formula & system & theory & remark & result \\
\hline
In-Ga-Zn oxide (amorphous, 4:2:3 metal atomic ratio) & O atom (neighbours Zn at 1.99 Å (which has 4 O), In at 2.07 Å (4 O), In at 2.10 Å (6 O), Zn at 2.47 Å (4 O); 2.62 Å from the defect) at interstitial H (charge -1; as H on metal; nearest metals Zn at 1.7 Å, In at 2.0 Å, Zn at 2.4 Å, Ga at 3.2 Å and In at 3.2 Å) & LAK on r2SCAN geometries & such values missed their lab check; a learned potential made the glass; usually not the lowest form at this charge & ¹⁷O quadrupolar coupling constant C_Q 4.83 MHz; asymmetry parameter of the nuclear quadrupole interaction 0.20 \\
low-density non-crystalline InGaZnO$_{4}$ (mass density 5.24 g/cm³) & O atom (bonded to 2 Ga and 2 Zn; 2.86 Å from the defect) at an O vacancy holding two H (charge +2; as one H on metal and a hydroxyl; the missing O was bonded to 2 Ga and 1 Zn; nearest metals Ga at 1.8 Å, Zn at 2.0 Å, Ga at 2.7 Å, Zn at 3.1 Å and Zn at 3.6 Å) & LAK on r2SCAN geometries & such values missed their lab check; a learned potential made the glass & ¹⁷O quadrupolar coupling constant C_Q 1.70 MHz \\
In-Ga-Zn oxide (amorphous, 1:4:1 metal atomic ratio) & O atom (bonded to 2 In, 1 Ga and 1 Zn; 3.41 Å from the defect) at interstitial H (charge -1; as a hydroxyl; nearest metals Ga at 2.4 Å, Zn at 2.5 Å, Zn at 2.5 Å, Ga at 2.8 Å and In at 3.0 Å) & r2SCAN & such values missed their lab check; a learned potential made the glass; it may ionize in a larger cell; metals trap two of the electrons, and in HSE06 such forms are almost never as stable as charge +1 & ¹⁷O quadrupolar coupling constant C_Q 1.92 MHz; asymmetry parameter of the nuclear quadrupole interaction 0.72 \\
In-Ga-O in the amorphous phase (In:Ga at. ratio 1:1) & O atom (bonded to 1 In and 2 Ga at 1.85 to 2.11 Å), defect-free quenched configuration #2 & HSE06 on r2SCAN geometries & such values missed their lab check; a learned potential made the glass & ¹⁷O quadrupolar coupling constant C_Q 5.11 MHz \\
In-Ga-Zn oxide (amorphous, 1:1:2 metal atomic ratio) & O atom (bonded to 1 Ga and 2 Zn; to 1 Ga and 3 Zn without the defect; 3.53 Å from the defect) at interstitial H (charge +1; as a hydroxyl; nearest metals Zn at 2.3 Å, Zn at 2.6 Å, Zn at 2.6 Å, In at 2.7 Å and In at 2.8 Å) & r2SCAN & such values missed their lab check; a learned potential made the glass & ¹⁷O quadrupolar coupling constant C_Q -5.61 MHz; asymmetry parameter of the nuclear quadrupole interaction 0.61 \\
amorphous In-Ga-Zn oxide (In:Ga:Zn = 1:1:4) & O atom (bonded to 1 In, 1 Ga and 1 Zn; 3.21 Å from the defect) at an O vacancy holding one H (charge -1; as H on metal; the missing O was bonded to 2 Ga and 1 Zn; nearest metals Ga at 1.8 Å, Zn at 1.9 Å, Ga at 2.7 Å, Ga at 3.1 Å and Ga at 3.4 Å) & r2SCAN & such values missed their lab check; a learned potential made the glass; it may ionize in a larger cell; metals trap two of the electrons, and in HSE06 such forms are almost never as stable as charge +1 & ¹⁷O quadrupolar coupling constant C_Q 5.31 MHz; asymmetry parameter of the nuclear quadrupole interaction 0.05 \\
amorphous In-Ga-Zn oxide (In:Ga:Zn = 2:1:1) & O atom (bonded to 1 In, 1 Ga and 1 Zn; 2.66 Å from the defect) at interstitial H (charge +1; as a hydroxyl; nearest metals Ga at 2.3 Å, In at 2.4 Å, Ga at 2.5 Å, Ga at 2.8 Å and In at 3.0 Å) & HSE06 on r2SCAN geometries & such values missed their lab check; a learned potential made the glass & ¹⁷O quadrupolar coupling constant C_Q -4.77 MHz \\
In-Ga-Zn oxide (amorphous, 5:1:3 metal atomic ratio) & O atom (bonded to 3 In; 3.05 Å from the defect) at an O vacancy holding one H (charge +1; as H on metal; the missing O was bonded to 3 In and 1 Zn; nearest metals In at 1.9 Å, In at 2.5 Å, In at 2.5 Å, Zn at 2.6 Å and In at 3.3 Å) & r2SCAN & such values missed their lab check; a learned potential made the glass; includes a lasting rearrangement of the glass & ¹⁷O quadrupolar coupling constant C_Q 4.68 MHz; asymmetry parameter of the nuclear quadrupole interaction 0.65 \\
In-Ga-Zn oxide (amorphous, 1:3:6 metal atomic ratio) & O atom (bonded to 3 Zn; 2.89 Å from the defect) at an O vacancy (charge 0; the missing O was bonded to 1 Ga and 3 Zn; nearest metals Zn at 1.5 Å, Ga at 1.5 Å, Zn at 2.0 Å, Zn at 2.3 Å and Zn at 3.4 Å) & HSE06 on r2SCAN geometries & such values missed their lab check; a learned potential made the glass & ¹⁷O quadrupolar coupling constant C_Q 2.96 MHz \\
In-Zn-O in the amorphous phase (In:Zn at. ratio 1:3) & O atom (bonded to 4 Zn; 3.20 Å from the defect) at interstitial H (charge +1; as a hydroxyl; nearest metals Zn at 2.3 Å, In at 2.7 Å, Zn at 2.7 Å, Zn at 2.8 Å and In at 2.8 Å) & LAK on r2SCAN geometries & such values missed their lab check; a learned potential made the glass & ¹⁷O quadrupolar coupling constant C_Q 1.69 MHz \\
Ga-Zn-O in the amorphous phase (Ga:Zn at. ratio 1:1) & O atom (bonded to 2 Ga and 1 Zn at 1.81 to 2.16 Å), defect-free quenched configuration #1 & HSE06 on r2SCAN geometries & such values missed their lab check; a learned potential made the glass & ¹⁷O quadrupolar coupling constant C_Q 4.87 MHz \\
amorphous In-Ga-Zn oxide (In:Ga:Zn = 3:1:1) & O atom (bonded to 4 In; 3.93 Å from the defect) at an O vacancy (charge +2; the missing O was bonded to 1 In and 2 Ga; nearest metals Ga at 2.0 Å, In at 2.1 Å, Ga at 2.3 Å, Zn at 2.7 Å and In at 3.4 Å) & HSE06 on r2SCAN geometries & such values missed their lab check; a learned potential made the glass & ¹⁷O quadrupolar coupling constant C_Q -1.98 MHz \\